[MACE-MPA-0 (machine-learned potential)] VWZn (space group P3m1): elastic stiffness constant C44 = 49.61 GPa, Poisson's ratio (Hill) = 0.341, polycrystalline longitudinal sound velocity = 4.856 km s⁻¹, transverse wave speed cT in a polycrystalline solid = 2.383 km s⁻¹, θD^el = 326.2 K
[PET-OMAD-S (machine-learned potential)] Ta5NbC3 (space group P31m): elastic stiffness constant C44 = 84.84 GPa, Poisson's ratio (Hill) = 0.297, polycrystalline longitudinal sound velocity = 5.096 km s⁻¹, transverse wave speed cT in a polycrystalline solid = 2.739 km s⁻¹, θD^el = 381.1 K
[LDA] NiMg3 (space group Pm-3m): elastic stiffness constant C44 = 59.52 GPa, Poisson's ratio (Hill) = 0.283, polycrystalline longitudinal sound velocity = 5.802 km s⁻¹, transverse wave speed cT in a polycrystalline solid = 3.190 km s⁻¹, θD^el = 416.4 K
[HSE06] HfZrPtCo (space group F-43m): elastic stiffness constant C44 = 64.94 GPa, maximum site-projected spin moment = 1.927 μ_B, Poisson's ratio (Hill) = 0.335, polycrystalline longitudinal sound velocity = 4.421 km s⁻¹, transverse wave speed cT in a polycrystalline solid = 2.205 km s⁻¹, θD^el = 282.2 K
[PET-OMat-S (machine-learned potential)] Eu4MgIn3 (space group R-3m), in the Ca4MgIn3 lattice: elastic stiffness constant C44 = 15.58 GPa, Poisson's ratio (Hill) = 0.313, polycrystalline longitudinal sound velocity = 3.006 km s⁻¹, transverse wave speed cT in a polycrystalline solid = 1.570 km s⁻¹, θD^el = 170.0 K
[PET-MAD-S 1.6 (machine-learned potential)] CuIn2BiSe2 (space group I-4m2): elastic stiffness constant C44 = 25.74 GPa, Poisson's ratio (Hill) = 0.331, polycrystalline longitudinal sound velocity = 3.412 km s⁻¹, transverse wave speed cT in a polycrystalline solid = 1.717 km s⁻¹, θD^el = 187.1 K
[MACE-MPA-0 (machine-learned potential)] Hf5Sb4 (space group P63/mcm): elastic stiffness constant C44 = 28.76 GPa, Poisson's ratio (Hill) = 0.345, polycrystalline longitudinal sound velocity = 3.793 km s⁻¹, transverse wave speed cT in a polycrystalline solid = 1.843 km s⁻¹, θD^el = 220.8 K
[PET-OMat-S (machine-learned potential)] Ti3Co5Al2 (space group P4/mmm): elastic stiffness constant C44 = 86.23 GPa, Poisson's ratio (Hill) = 0.296, polycrystalline longitudinal sound velocity = 6.414 km s⁻¹, transverse wave speed cT in a polycrystalline solid = 3.451 km s⁻¹, θD^el = 492.4 K
[PET-OMat-S (machine-learned potential)] Cs2RbFeF6 (space group I4/m): elastic stiffness constant C44 = 7.94 GPa, Poisson's ratio (Hill) = 0.327, polycrystalline longitudinal sound velocity = 3.337 km s⁻¹, transverse wave speed cT in a polycrystalline solid = 1.692 km s⁻¹, θD^el = 205.8 K
[PET-OMat-S (machine-learned potential)] CrMoMn2Rh12 (space group I4/mmm): elastic stiffness constant C44 = 174.2 GPa, Poisson's ratio (Hill) = 0.252, polycrystalline longitudinal sound velocity = 5.947 km s⁻¹, transverse wave speed cT in a polycrystalline solid = 3.423 km s⁻¹, θD^el = 471.1 K
[PET-OMat-S (machine-learned potential)] Sr2ErPt4Al3 (space group P-4m2): elastic stiffness constant C44 = 24.81 GPa, Poisson's ratio (Hill) = 0.370, polycrystalline longitudinal sound velocity = 3.509 km s⁻¹, transverse wave speed cT in a polycrystalline solid = 1.594 km s⁻¹, θD^el = 192.0 K
[PBEsol] In5AlAs4Sb2 (space group P3m1): elastic stiffness constant C44 = 21.72 GPa, Poisson's ratio (Hill) = 0.298, calculated Vickers hardness (empirical relation) = 3.655 GPa, polycrystalline longitudinal sound velocity = 3.949 km s⁻¹, transverse wave speed cT in a polycrystalline solid = 2.117 km s⁻¹, θD^el = 228.3 K
[MACE-MPA-0+D3(BJ) (machine-learned potential)] KGaC2O6 (space group R-3): elastic stiffness constant C44 = 19.92 GPa, Poisson's ratio (Hill) = 0.287, polycrystalline longitudinal sound velocity = 5.653 km s⁻¹, transverse wave speed cT in a polycrystalline solid = 3.087 km s⁻¹, θD^el = 446.3 K
[MACE-MPA-0 (machine-learned potential)] Sc3PdNi2 (space group P4/mmm): elastic stiffness constant C44 = 40.88 GPa, Poisson's ratio (Hill) = 0.325, polycrystalline longitudinal sound velocity = 5.247 km s⁻¹, transverse wave speed cT in a polycrystalline solid = 2.674 km s⁻¹, θD^el = 349.2 K
[SevenNet-l3i5 (machine-learned potential)] Li3VS3Te (space group R3m): elastic stiffness constant C44 = 9.45 GPa, Poisson's ratio (Hill) = 0.301, polycrystalline longitudinal sound velocity = 3.240 km s⁻¹, transverse wave speed cT in a polycrystalline solid = 1.728 km s⁻¹, θD^el = 191.9 K
[PET-MAD-S 1.6+D3(BJ) (machine-learned potential)] InGeTe3 (space group R-3): elastic stiffness constant C44 = 9.43 GPa, Poisson's ratio (Hill) = 0.266
[SevenNet-0 (machine-learned potential)] Hg3Mn3Se2Te4 (space group P3m1): elastic stiffness constant C44 = 6.31 GPa, Poisson's ratio (Hill) = 0.411, polycrystalline longitudinal sound velocity = 2.792 km s⁻¹, transverse wave speed cT in a polycrystalline solid = 1.084 km s⁻¹, θD^el = 114.5 K
[HSE06] MnSiN2 (space group P63/mmc) (remark: not the ground state): elastic stiffness constant C44 = 168.0 GPa, maximum site-projected spin moment = 2.858 μ_B, Poisson's ratio (Hill) = 0.208, polycrystalline longitudinal sound velocity = 9.812 km s⁻¹, transverse wave speed cT in a polycrystalline solid = 5.956 km s⁻¹, θD^el = 910.2 K
[SevenNet-l3i5 (machine-learned potential)] PdAuSb2 (space group P-3m1), at a pressure of 2 GPa: elastic stiffness constant C44 = 12.50 GPa, Poisson's ratio (Hill) = 0.433, polycrystalline longitudinal sound velocity = 3.399 km s⁻¹, transverse wave speed cT in a polycrystalline solid = 1.168 km s⁻¹, θD^el = 140.6 K
[PET-OMat-S (machine-learned potential)] VRe7 (space group P4/mmm): elastic stiffness constant C44 = 146.0 GPa, Poisson's ratio (Hill) = 0.361, polycrystalline longitudinal sound velocity = 4.910 km s⁻¹, transverse wave speed cT in a polycrystalline solid = 2.292 km s⁻¹, θD^el = 312.1 K
[Stillinger-Weber (force field)] Cd3Zn3S2Te4 (space group P3m1): elastic stiffness constant C44 = 23.40 GPa, Poisson's ratio (Hill) = 0.309, polycrystalline longitudinal sound velocity = 3.968 km s⁻¹, transverse wave speed cT in a polycrystalline solid = 2.086 km s⁻¹, θD^el = 229.2 K
[PET-OMat-S (machine-learned potential)] Sr2VInAl2S8 (space group P-42m): elastic stiffness constant C44 = 11.03 GPa, Poisson's ratio (Hill) = 0.290, polycrystalline longitudinal sound velocity = 4.129 km s⁻¹, transverse wave speed cT in a polycrystalline solid = 2.246 km s⁻¹, θD^el = 253.9 K
[PET-MAD-S 1.6 (machine-learned potential)] PbSi8C (space group R3m): elastic stiffness constant C44 = 36.75 GPa, Poisson's ratio (Hill) = 0.297, polycrystalline longitudinal sound velocity = 5.958 km s⁻¹, transverse wave speed cT in a polycrystalline solid = 3.201 km s⁻¹, θD^el = 393.9 K
[MACE-MPA-0 (machine-learned potential)] Pd8Li (space group I4/mmm), in the Pd8Cu lattice: elastic stiffness constant C44 = 71.80 GPa, Poisson's ratio (Hill) = 0.343, polycrystalline longitudinal sound velocity = 4.197 km s⁻¹, transverse wave speed cT in a polycrystalline solid = 2.053 km s⁻¹, θD^el = 277.4 K